DFT results

compound; symmetry; case; method; remark; deformation enthalpy at 37.5% elongation [meV atom⁻¹]; deformation enthalpy at 40% elongation [meV atom⁻¹]; deformation enthalpy at 42.5% elongation [meV atom⁻¹]; deformation enthalpy at 45% elongation [meV atom⁻¹]; deformation enthalpy at 47.5% elongation [meV atom⁻¹]
ZrN; Fm-3m; under a constant hydrostatic pressure of 8 GPa, in tension along [111], other stresses relaxed, stress and strain counted from the hydrostatic state; r2SCAN; past the first instability in r2SCAN; 1473.4; 1643.0; 1814.4; 1985.1; 2151.8